Task: estimate the r²SCAN result for an O atom (bonded to 4 Ga; to 3 Ga without the defect; 3.72 Å from the defect) at an O vacancy (charge 0; the missing O was bonded to 3 Ga; nearest metals Ga at 1.5 Å, Ga at 1.6 Å, Ga at 2.2 Å, Ga at 3.4 Å and Ga at 3.7 Å) in amorphous Ga-Zn oxide (Ga:Zn = 5:1) (remark: such values missed their lab check; a learned potential made the glass).
Answer: C_Q(¹⁷O) 3.09 MHz and η (EFG) 0.19

Task: estimate the r²SCAN with semicore states result for an O atom (bonded to 4 In at 2.17 to 2.53 Å) in In-Ga-Zn oxide (amorphous, 4:1:1 metal atomic ratio) (defect-free, melt-quenched sample 1) (remark: such values missed their lab check; a learned potential made the glass).
Answer: C_Q(¹⁷O) 5.53 MHz

Q: What does LAK on r²SCAN geometries give for an O atom (bonded to 1 In and 2 Ga at 1.86 to 2.13 Å) in amorphous InGaZnO4 of low density (4.75 g/cm³) (defect-free, quenched sample 3) (remark: such values missed their lab check; a learned potential made the glass)?
A: The C_Q(¹⁷O) is 5.47 MHz.

Task: estimate the r²SCAN with semicore states result for an O atom (bonded to 4 In at 2.10 to 2.22 Å) in a-In2O3 (defect-free, melt-quenched sample 3) (remark: such values missed their lab check; a learned potential made the glass).
Answer: C_Q(¹⁷O) 1.92 MHz